Computed values

We ran scalar-relativistic r2SCAN on the Ta–Hg pair (neutral atoms, isolated) (lowest-lying electronic state obtained) and found that its energy difference ΔE between the second-lowest and lowest electronic configurations found at a separation of 1.6 Å is 0.93 eV, its energy difference ΔE between the second-lowest and lowest electronic configurations found at a separation of 1.8 Å is 0.55 eV, its energy difference ΔE between the second-lowest and lowest electronic configurations found at a separation of 2 Å is 0.33 eV, its energy difference ΔE between the second-lowest and lowest electronic configurations found at a separation of 2.2 Å is 0.19 eV, its energy difference ΔE between the second-lowest and lowest electronic configurations found at a separation of 2.4 Å is 0.09 eV and its energy difference ΔE between the second-lowest and lowest electronic configurations found at a separation of 2.8 Å is 0.06 eV.
We ran scalar-relativistic r2SCAN on an isolated pair of neutral Tc and Re atoms (lowest electronic state found) and found that its energy difference ΔE between the second-lowest and lowest electronic configurations found at a separation of 0.8 Å is 0.23 eV, its energy difference ΔE between the second-lowest and lowest electronic configurations found at a separation of 0.9 Å is 0.53 eV, its energy difference ΔE between the second-lowest and lowest electronic configurations found at a separation of 1 Å is 0.48 eV, its energy difference ΔE between the second-lowest and lowest electronic configurations found at a separation of 1.1 Å is 0.13 eV, its energy difference ΔE between the second-lowest and lowest electronic configurations found at a separation of 1.2 Å is 0.08 eV and its energy difference ΔE between the second-lowest and lowest electronic configurations found at a separation of 1.3 Å is 0.19 eV.